{"compound": "Gd6TcO12", "space_group": "R-3", "method": "r2SCAN meta-GGA", "hole mass (in the ab plane) [m_e]": 30, "hole mass (along c) [m_e]": 3.7}
{"compound": "C7H14CuN4S2", "space_group": "P21", "method": "r2SCAN+rVV10", "hole mass (at 22° from [101]) [m_e]": 2.7, "hole mass (at 5° from [10−1]) [m_e]": 6.4, "hole mass (along b) [m_e]": 9.3}
{"compound": "Cl5 Rb2 V1", "space_group": "Fmm2", "method": "r2SCAN+U+rVV10", "hole mass (along b) [m_e]": 5.8, "hole mass (along c) [m_e]": 10}
{"compound": "Ga1 N1 O1 Zn1", "space_group": "Pmc21", "method": "r2SCAN meta-GGA", "hole mass (along b) [m_e]": 0.77, "hole mass (along c) [m_e]": 1.9, "hole mass (along a) [m_e]": 3.5}
{"compound": "F6 K3 Mn1", "space_group": "P21/c", "method": "r2SCAN+U", "hole mass (at 2° from the normal to the ab plane) [m_e]": 3.5}
{"compound": "Cu1 O3 P1", "space_group": "R-3", "method": "r2SCAN meta-GGA", "hole mass (along c) [m_e]": 12}
{"compound": "Ag1 F5 Si1", "space_group": "C2/c", "method": "r2SCAN meta-GGA", "hole mass (at 6° from c) [m_e]": 14, "hole mass (along b) [m_e]": 22, "hole mass (at 6° from the normal to the bc plane) [m_e]": 33}
{"compound": "Cd1 S3 Sn2", "space_group": "Imm2", "method": "r2SCAN+rVV10", "hole mass (along a) [m_e]": 0.44, "hole mass (along c) [m_e]": 0.46, "hole mass (along b) [m_e]": 1.7}
{"compound": "Cr2 Mn3 O24 P6 Sb1", "space_group": "P1", "method": "r2SCAN+U", "hole mass (at 4° from a) [m_e]": 5.0, "hole mass (at 4° from [01−1]) [m_e]": 14}
{"compound": "Ag2 F8 Fe1 Rb1", "space_group": "P-1", "method": "r2SCAN+U", "hole mass (at 3° from [1−10]) [m_e]": 1.4, "hole mass (at 6° from [110]) [m_e]": 13}
{"compound": "Ag1 O1 S1 Y1", "space_group": "R-3m", "method": "r2SCAN meta-GGA", "hole mass (in the ab plane) [m_e]": 1.1, "hole mass (along c) [m_e]": 6.4}
{"compound": "K2CaHgBr6", "space_group": "R3", "method": "r2SCAN+rVV10", "hole mass (in the ab plane) [m_e]": 2.6, "hole mass (along c) [m_e]": 1.3}
{"compound": "La4 O8 S4 Ti3", "space_group": "C2", "method": "r2SCAN meta-GGA", "hole mass (along a) [m_e]": 2.0, "hole mass (along b) [m_e]": 2.1}
{"compound": "Cr1 O4 Tb1", "space_group": "I4122", "method": "r2SCAN+U", "hole mass (in the ab plane) [m_e]": 11, "hole mass (along c) [m_e]": 3.1}
{"compound": "Li4 Ni1 O6 Ru1", "space_group": "C2", "method": "r2SCAN+U", "hole mass (along b) [m_e]": 4.6, "hole mass (at 18° from the normal to the bc plane) [m_e]": 7.2, "hole mass (at 18° from c) [m_e]": 8.3}
{"compound": "Ge1 Sb2 Te4", "space_group": "R3m", "method": "r2SCAN+rVV10", "hole mass (in the ab plane) [m_e]": 0.19, "hole mass (along c) [m_e]": 0.69}
{"compound": "As4 Ca3 P2 Sr3", "space_group": "P-62m", "method": "r2SCAN+rVV10", "hole mass (in the ab plane) [m_e]": 0.72, "hole mass (along c) [m_e]": 0.42}
{"compound": "PbOsCl6", "space_group": "C2/c", "method": "r2SCAN+rVV10", "hole mass (at 6° from c) [m_e]": 4.2, "hole mass (along b) [m_e]": 8.5, "hole mass (at 6° from the normal to the bc plane) [m_e]": 21}
{"compound": "Am1 La3 O7", "space_group": "Cmcm", "method": "r2SCAN meta-GGA", "hole mass (along b) [m_e]": 3.1, "hole mass (along a) [m_e]": 4.0, "hole mass (along c) [m_e]": 4.6}
{"compound": "C18H14ClNO2", "space_group": "P21", "method": "r2SCAN+rVV10", "hole mass (along b) [m_e]": 5.6, "hole mass (at 2° from c) [m_e]": 6.1}
{"compound": "AuInO2", "space_group": "R-3m", "method": "r2SCAN meta-GGA", "hole mass (in the ab plane) [m_e]": 0.48, "hole mass (along c) [m_e]": 2.9}
{"compound": "Au1 K5 O2 Te1", "space_group": "P4/mmm", "method": "r2SCAN+rVV10", "hole mass (in the ab plane) [m_e]": 3.0, "hole mass (along c) [m_e]": 4.9}
{"compound": "Li1 S2 Tl1", "space_group": "I-42d", "method": "r2SCAN meta-GGA", "hole mass (in the ab plane) [m_e]": 1.1, "hole mass (along c) [m_e]": 1.1}
{"compound": "Br2 Na5 S4 Ta1", "space_group": "Amm2", "method": "r2SCAN+rVV10", "hole mass (along b) [m_e]": 0.57, "hole mass (along c) [m_e]": 3.0, "hole mass (along a) [m_e]": 32}